DFT results

[HSE06] BiGa4Au3Sr2 (P-4m2, No. 115), neutral Ga vacancy (site 1 of 3), 30-atom simulation cell: average DOS within approximately ±0.4 eV of the Fermi level = 0.377 states/eV per atom
[r2SCAN] Pt5Sc2Ge (Pbam, No. 55), Hf incorporated on the Sc sublattice, sublattice concentration 1/8: average DOS within approximately ±0.4 eV of the Fermi level = 0.546 states/eV per atom
[PBEsol] NbMo2CrC2 (P3m1) (remark: doubtful: the average over energy may be far from the value at the Fermi level itself, and can even change the other way): average DOS within approximately ±0.4 eV of the Fermi level = 0.581 states/eV per atom
[BLYP] Ir2Ti3Ge3 (P-62m, No. 189): average DOS within approximately ±0.4 eV of the Fermi level = 0.643 states/eV per atom